formula  symmetry  case  method  remark  result
the gas-phase reaction Al(acac)(CH3)2 → Al(CH3C(O)CHC(CH2)O)(CH3) + CH4  -  acac: acetylacetonate  ωB97M(2)//PBE0-D3(BJ)  the same calculation in ωB97M-V missed its lab check on main-group barriers  enthalpy barrier at 298 K for one step 227.2 kJ/mol
transition state of the gas-phase oxidative addition Rh(MeCp) + HI → RhH(MeCp)I  -  on the S = 1 surface  ωB97X-D3(BJ)  -  r(I–H) for the bond being broken 1.63 Å; I–H Mayer BO (bond being broken) 0.90; r(Rh–I) for the bond being formed 2.66 Å; MBO of the forming Rh–I bond 0.52; r(Rh–H) for the bond being formed 2.56 Å; MBO of the forming Rh–H bond 0.06
monolayer HfS2 on a polar monolayer of CuInP2S6  -  √3×√3 on 1×1 cells, rotated by 30°, the polar layer strained to fit, the polar layer's dipole towards HfS2, which lies on its side with the Cu  HSE06 on r2SCAN+rVV10 geometries  not checked against measurements  ΔEv (HfS2 edge minus polar-layer edge) -0.464 eV; top of the HfS2 valence band referred to the vacuum level under the polar layer -7.648 eV; ΔEC (HfS2 − polar layer) -0.880 eV; conduction band minimum of HfS2 relative to the vacuum level below the polar layer -5.556 eV
aqueous cleavage of the Ti-N bond of Ti(NH2)3-NHTi(NH2)3 (a cluster model of a nitrogen-rich nitride of Ti) by HO2⁻ (keeping its O-O bond)  -  with 3 extra water molecules treated explicitly, 1 mol L⁻¹ etchant, direct pathway involving no adduct  PBE0-D3(BJ)/SMD//B3LYP-D4  this method missed its lab check; the metal has fewer neighbors than in many solids, so may react far more easily than its film; the metal may hold too few waters; ωB97M-V's barriers on metals are below measured ones; forms with a further bridge, which can be much lower, were left out  Gibbs free energy of activation ΔG‡ at 25 °C for the greatest climb from the reactants or any previously reached minimum 30.9 kJ/mol; base-10 logarithm of the per-bond Eyring rate in s⁻¹ at 25 °C and an etchant concentration of 1 mol L⁻¹ 7.4
atomic aluminum overlayer on the nickel (111) surface  -  cell cross-section 0.85 nm^2  optB88-vdW//rev-vdW-DF2  not checked against measurements  average formation energy per adsorbate at a coverage of 1.2 nm⁻², relative to bulk Al -0.73 eV; average formation energy per adsorbate at a coverage of 9.4 nm⁻², relative to bulk Al -0.96 eV; average formation energy per adsorbate at a coverage of 11.8 nm⁻², relative to bulk Al -0.89 eV; average formation energy per adsorbate at a coverage of 14.2 nm⁻², relative to bulk Al -0.83 eV; average formation energy per adsorbate at a coverage of 15.3 nm⁻², relative to bulk Al -0.78 eV; average formation energy per adsorbate at a coverage of 18.9 nm⁻², relative to bulk Al -0.41 eV
CHF3 on TiN(111) capped by 1 ML O in the N lattice sites of the next layer  -  molecular adsorption, coverage 1.08 nm⁻²  r2SCAN+rVV10  an idealized termination  minimum nonbonded F(ads)···Ti(surf) distance 3.46 Å; maximum change in C–F bond length upon adsorption 0.003 Å; maximum change in C–H bond length upon adsorption 0.000 Å
[WO2(C3H3O4)(OH)(H2O)](aq) + C3H4O4(aq) = [WO2(C3H3O4)2(H2O)](aq) + H2O  -  ligand, in any protonation state: malonate  ωB97M-V/SMD//B3LYP-D4 with no outer waters  not checked against measurements, and ωB97M-V/SMD's mean absolute error on binding constants is 8.1 log units  decimal logarithm of the equilibrium constant K at 25 °C -4.0; standard Gibbs free energy change for the reaction at 25 °C 23.0 kJ/mol
Y on S's site in free-standing monolayer 2H-MoS2  -  -  DFT-HSE06  not checked against measurements  formation energy when neutral (from hcp Y and α-S) 1.17 eV
Si2Ti  Fddd  structure type C54, axis convention c > a > b, tensile axis [001], other σij = 0  DFT-r2SCAN  past the first instability in r2SCAN  relative change in volume ΔV/V0 under 10% tensile strain 7.1 %; relative change in volume ΔV/V0 under 12.5% tensile strain 8.9 %; relative change in volume ΔV/V0 under 15% tensile strain 10.4 %; relative change in volume ΔV/V0 under 17.5% tensile strain 12.2 %; relative change in volume ΔV/V0 under 20% tensile strain 13.9 %; relative change in volume ΔV/V0 under 22.5% tensile strain 15.6 %
the reaction SiH2F2* → SiH2F* + F* on Si-terminated NiSi2(111)  -  -  optB88-vdW//rev-vdW-DF2  the same calculation in rev-vdW-DF2 missed its lab check  Ea from the adsorbed reactant 0.96 eV; transition-state energy referenced to the vapor-phase reactant 0.68 eV
densified glassy SiO2  -  one H2O molecule, deepest energy well in a single cell, centered 2.74 Å from the closest atom of the undisturbed matrix, with a closest contact of 2.10 Å between H and O  PBE0-D3(BJ) on r2SCAN+rVV10 geometries  not checked against measurements; the glass is a bond-switching model  solution energy (relative to the free gas, negative if bound) -0.50 eV
isolated neutral S–Ta atom pair  -  lowest-lying state found, unrestricted orbitals  scalar-relativistic r2SCAN  -  S² expectation value at an internuclear distance of 1.2 Å 3.77; S² expectation value at an internuclear distance of 1.3 Å 1.39; S² expectation value at an internuclear distance of 1.4 Å 1.26; S² expectation value at an internuclear distance of 1.5 Å 1.21; S² expectation value at an internuclear distance of 1.6 Å 1.21; S² expectation value at an internuclear distance of 1.8 Å 1.27